Computed values

Task: estimate the HSE result for Si on Hf's site in a stack of monoclinic HfO2(010) between TiN(001) electrodes (3.1 Å from the electrode's outer plane at interface 1, in the monoclinic HfO2, at a site bonded to 7 O, 9.4×10¹³ per cm²) (remark: one site in one model; includes another atom's leaving its site).
Answer: electrons donated by the defect to the electrode (Bader) 0.07 and q_B(Si), the net Bader charge 3.31 e